DFT results

- an isolated pair of neutral Na and Zr atoms, lowest electronic state found, head-on collision, by centre-of-mass energy: scalar-relativistic MP2 (remark: not checked against measurements; less sure, as one determinant describes the pair poorly) r_min(E = 1 eV) 2.303 Å, r_min(E = 3 eV) 1.936 Å
- an isolated pair of neutral Fe and Sb atoms, lowest electronic state found, head-on collision, by centre-of-mass energy: scalar-relativistic r2SCAN (remark: not checked against measurements) r_min(E = 1 eV) 1.890 Å, r_min(E = 3 eV) 1.794 Å, r_min(E = 10 eV) 1.605 Å, r_min(E = 30 eV) 1.379 Å, r_min(E = 100 eV) 1.106 Å, r_min(E = 300 eV) 0.858 Å
- pair of neutral Be and Cl atoms in vacuum, lowest-energy electronic solution found, head-on encounter, energy as ECM: scalar-relativistic Hartree-Fock (remark: not checked against measurements) r_min(E = 1000 eV) 0.2651 Å, r_min(E = 3000 eV) 0.1425 Å
- an isolated pair of neutral B and Ga atoms, lowest electronic state found, head-on collision, by centre-of-mass energy: scalar-relativistic CCSD(T) (remark: not checked against measurements) r_min(E = 1000 eV) 0.3322 Å, r_min(E = 3000 eV) 0.2029 Å